Calculated properties

DFT (PBE) gives the (100) NiCoFe surface [#107] (5.0 Å thin film) a surface formation energy of 2.3 J/m^2.
DFT (PBE) predicts that the (11-20) ordered Ta0.5Nb0.5C surface [#187] (7.6 Å thin film) has an electron work function of 3.8 eV.